Simulation summary

Cr1 N2 W1(11-20) surface (R3m), 4.3 Å slab by r2SCAN (remark: not the ground state) -> magnetization M 0.9 μ_B/atom
Ni4 Pd1 Pt2(11-20) surface (R3m), 4.0 Å slab by r2SCAN+rVV10 -> work function Φ 4.6 eV
Bi1 Rh1 S2 (R-3m), manganese incorporated on the rhodium sublattice, doped with 14.3% manganese by HISS -> density of electronic states g(E) within roughly 0.4 eV on either side of the Fermi level 0.162 states/eV per atom, spin polarization around the Fermi energy 16.16 %, total spin magnetic moment of the cell 4.672 Bohr magnetons, largest on-site spin moment 4.483 Bohr magnetons
U2 W1(100) surface (I4/mmm), 6.8 Å slab by r2SCAN+SOC -> density of electronic states g(E) within roughly 0.2 eV on either side of the Fermi level 2.196 states/eV per atom
La2RhPtP2 (P3m1), neutral Rh-on-P antisite (next to 3 Rh), 54-atom cell by r2SCAN -> density of electronic states g(E) within roughly 0.4 eV on either side of the Fermi level 0.443 states/eV per atom
Mo2 O8 Zr1 (C2/m) by r2SCAN+rVV10 -> lattice parameter a 9.714 Å, lattice constant b 6.023 Å, unit cell dimension c 5.385 Å
Bi2 Rh1 Y1 (P4/nmm) by r2SCAN -> formation energy from the elements -0.6 eV per atom
BaZnGa (Pnma) by PET-MAD-S 1.6 (machine-learned potential) -> mean atomic volume 25 Å3/atom
Co1 Ni1 Pd2 Sb8 (P-1) by PBEsol -> density of electronic states g(E) within roughly 0.4 eV on either side of the Fermi level 0.464 states/eV per atom, alloy formation enthalpy from the P21/c parent compounds PdNiSb<sub>4</sub> and PdCoSb<sub>4</sub> -0.774 meV/atom
Ag1 Cu6 (R-3) by EAM (force field) -> bulk elastic modulus 142 GPa
Ga2 La1 Pd1 Zn1(100) surface (I-4m2), 8.7 Å slab by HSE12s -> density of electronic states g(E) within roughly 0.2 eV on either side of the Fermi level 0.431 states/eV per atom
Ga1 In3 S2 Se1 Te1 (Pm) by PET-OMAD-S+D3(BJ) (machine-learned potential) (remark: doubtful: it relaxed to a cell whose proportions differ from the given one's by over 8%) -> bulk elastic modulus 38 GPa